Simulation summary

AuAg3Te2 (I4_132, #214), (110)-oriented surface
functional: r2SCAN+rVV10
surface energy: 0.46 J/m²